DFT results

## bare β-Ga2O3(010), reaction Ga* + Hdmae(g) → Ga(dmae)* + H* (on O) (dmae = 2-dimethylaminoethoxide) at a top Ga atom (originally bonded to 3 O), 1.37 nm² cell
HSE06-D3(BJ)//r²SCAN+rVV10 results
remark: not checked against measurements; the surface is metastable, as it has a lower form
reaction energy ΔE for taking up the ligand: -4.16 eV

## GaF3(01-12) with one added GaF3 unit, reaction Ga* + F* + C2H6(g) → Ga(C2H5)* + HF(g) at the added Ga atom (originally bonded to 6 F), 2.01 nm^2 surface supercell
rev-vdW-DF2//r²SCAN+rVV10 results
remark: not checked against measurements
reaction energy ΔE for taking up the ligand: 0.32 eV

## fluorinated bixbyite Y2O3(111), F areal density 3.1 × 10¹⁴ cm⁻², reaction Y* + TMEDA(g) → Y(TMEDA)* (TMEDA = tetramethylethylenediamine) at a top Y atom (originally bonded to 3 O and 3 F), 1.94 nm^2 surface supercell
ωB97M-V//r²SCAN+rVV10 results
remark: not checked against measurements
reaction energy ΔE for taking up the ligand: -1.21 eV

## amorphous-phase ZrF4, reaction ZrH* + F* + H2(g) → ZrH2* + HF(g) at a top Zr atom (originally bonded to 6 F), 1.39 nm^2 surface supercell
HSE06-D3(BJ)//r²SCAN+rVV10 results
remark: not checked against measurements; one site of one small amorphous model
reaction energy ΔE for taking up the ligand: 1.94 eV

## (100) surface of δ-ZnCl2, reaction Zn(OH)* + Cl* + H2O(g) → Zn(OH)2* + HCl(g) at a top Zn atom (originally bonded to 4 Cl), 1.82 nm^2 surface supercell
r²SCAN+rVV10 results
remark: not checked against measurements; a state may be metastable
reaction energy ΔE for taking up the ligand: 0.46 eV

## (110) ZnF2, reaction Zn(OiPr)* + F* + iPrOH(g) → Zn(OiPr)2* + HF(g) at a top Zn atom (originally bonded to 5 F), 1.65 nm^2 surface supercell
ωB97M-V//r²SCAN+rVV10 results
remark: not checked against measurements; a state may be metastable
reaction energy ΔE for taking up the ligand: 0.48 eV

## fluorinated monoclinic HfO2(-111), with 18.3 F per nm², reaction Hf(acac)3* + F* + Hacac(g) → Hf(acac)4* + HF(g) at a top Hf atom (originally bonded to 6 F; already out on the surface, 6.3 Å from its lattice site), in a rebuilt form of the surface, 1.31 nm² cell
rev-vdW-DF2//r²SCAN+rVV10 results
remark: not checked against measurements; a state may be metastable; crowded by its periodic images; the surface has many rebuilt forms, and lower ones may exist; the surface is metastable, as it has a lower form
reaction energy ΔE for taking up the ligand: 0.79 eV

## (001) SnF4, reaction Sn(CF3COO)2* + F* + CF3COOH(g) → Sn(CF3COO)3* + HF(g) at a top Sn atom (originally bonded to 6 F), 1.65 nm^2 surface supercell
ωB97M-V//r²SCAN+rVV10 results
remark: not checked against measurements; a state may be metastable
reaction energy ΔE for taking up the ligand: 0.16 eV

## adsorbate-free MgO(100), reaction Mg(OiPr)* + iPrOH(g) → Mg(OiPr)2* + H* (on O) at a top Mg atom (originally bonded to 5 O), 1.41 nm^2 surface supercell
HSE06-D3(BJ)//r²SCAN+rVV10 results
remark: not checked against measurements; a state may be metastable
reaction energy ΔE for taking up the ligand: -1.85 eV

## clean (0001) face of hexagonal-phase La2O3, reaction LaCl3(py)* + pyridine(g) → LaCl3(py)2* (py = pyridine) at a top La atom (originally bonded to 6 O), 1.20 nm^2 surface supercell
rev-vdW-DF2//r²SCAN+rVV10 results
remark: not checked against measurements; a state may be metastable
reaction energy ΔE for taking up the ligand: -0.19 eV

## (01-12) InF3, reaction In* + F* + Htfac(g) → In(tfac)* + HF(g) (tfac = trifluoroacetylacetonate) at a top In atom (originally bonded to 6 F), 1.17 nm^2 surface supercell
rev-vdW-DF2//r²SCAN+rVV10 results
remark: not checked against measurements
reaction energy ΔE for taking up the ligand: -0.28 eV

## fluorinated (110) face of rutile-phase SnO2 carrying 9.3 fluorine atoms per square nanometer, reaction Sn* + PMe3(g) → Sn(PMe3)* at a top Sn atom (originally bonded to 5 O and 1 F), 1.29 nm^2 surface supercell
HSE06-D3(BJ)//r²SCAN+rVV10 results
remark: not checked against measurements; a state may be metastable; sensitive to the slab's thickness
reaction energy ΔE for taking up the ligand: -0.49 eV

## Co(0001) slab with an adatom, reaction Co* + Hhfac(g) → Co(hfac)* + 0.5 H2(g) at the added Co atom (originally bonded to 3 Co), 1.31 nm^2 surface supercell
RPBE//r²SCAN+rVV10 results
remark: not checked against measurements; a state may be metastable
reaction energy ΔE for taking up the ligand: 0.75 eV

## chlorinated monoclinic HfO2(-111) surface at a Cl coverage of 9.2 nm⁻², reaction Hf(CH3COO)* + Cl* + CH3COOH(g) → Hf(CH3COO)2* + HCl(g) at a top Hf atom (originally bonded to 4 O and 3 Cl), 1.31 nm^2 surface supercell
RPBE//r²SCAN+rVV10 results
remark: not checked against measurements; includes the strain of a crowded layer; may include a rearrangement of the surface
reaction energy ΔE for taking up the ligand: 0.42 eV

## five-coordinate site of ScF3(100), reaction Sc(dmae)* + F* + Hdmae(g) → Sc(dmae)2* + HF(g) (dmae = 2-dimethylaminoethoxide) at a top Sc atom (originally bonded to 5 F), 1.62 nm^2 surface supercell
ωB97M-V//r²SCAN+rVV10 results
remark: not checked against measurements; a state may be metastable; includes a rearrangement of the surface
reaction energy ΔE for taking up the ligand: -0.46 eV

## (10-14) MnCl2, reaction Mn(HCOO)* + Cl* + HCOOH(g) → Mn(HCOO)2* + HCl(g) at a top Mn atom (originally bonded to 5 Cl), 1.58 nm^2 surface supercell
r²SCAN+rVV10 results
remark: not checked against measurements
reaction energy ΔE for taking up the ligand: 0.11 eV

## CaF2(111), reaction Ca(NMe2)* + F* + HNMe2(g) → Ca(NMe2)2* + HF(g) at a top Ca atom (originally bonded to 7 F), 1.52 nm² cell
rev-vdW-DF2//r²SCAN+rVV10 results
remark: not checked against measurements; a state may be metastable
reaction energy ΔE for taking up the ligand: 2.17 eV

## β-ZrF4(100) with one added ZrF4 unit, reaction ZrBr2* + F* + SiBr4(g) → ZrBr3* + SiFBr3(g) at the added Zr atom (originally bonded to 6 F), 1.54 nm² cell
r²SCAN+rVV10 results
remark: not checked against measurements; a state may be metastable
reaction energy ΔE for taking up the ligand: -0.25 eV

## bare bixbyite In2O3(111) surface, reaction InCl3(THF)* + THF(g) → InCl3(THF)2* at a top In atom (originally bonded to 5 O), 1.78 nm^2 surface supercell
r²SCAN+rVV10 results
remark: not checked against measurements; a state may be metastable
reaction energy ΔE for taking up the ligand: -0.97 eV

## (001) CuCl2, reaction Cu(tfac)* + Cl* + Htfac(g) → Cu(tfac)2* + HCl(g) (tfac = trifluoroacetylacetonate) at a top Cu atom (originally bonded to 4 Cl), 1.67 nm^2 surface supercell
RPBE//r²SCAN+rVV10 results
remark: not checked against measurements; a lower magnetic state may exist; a state is an ion pair, not a neutral adsorbed molecule; its electronic state is in doubt
reaction energy ΔE for taking up the ligand: 0.66 eV

## α-AlF3(01-12), six-coordinated site, reaction Al* + CO(g) → Al(CO)* at a top Al atom (originally bonded to 6 F), 1.92 nm^2 surface supercell
RPBE//r²SCAN+rVV10 results
remark: not checked against measurements; a state may be metastable
reaction energy ΔE for taking up the ligand: 0.12 eV

## fluorinated anatase TiO2(101), with 10.3 F per nm², reaction TiH* + F* + SiH4(g) → TiH2* + SiH3F(g) at a top Ti atom (originally bonded to 4 O and 2 F), 1.16 nm² cell
HSE06-D3(BJ)//r²SCAN+rVV10 results
remark: not checked against measurements; a state may be metastable
reaction energy ΔE for taking up the ligand: 0.42 eV

## BaF2(111), reaction Ba* + CO(g) → Ba(CO)* at a top Ba atom (originally bonded to 7 F), 1.48 nm² cell
RPBE//r²SCAN+rVV10 results
remark: not checked against measurements
reaction energy ΔE for taking up the ligand: -0.01 eV

## (111) SrF2, reaction Sr* + PEt3(g) → Sr(PEt3)* at a top Sr atom (originally bonded to 7 F), 1.29 nm^2 surface supercell
r²SCAN+rVV10 results
remark: not checked against measurements
reaction energy ΔE for taking up the ligand: -0.76 eV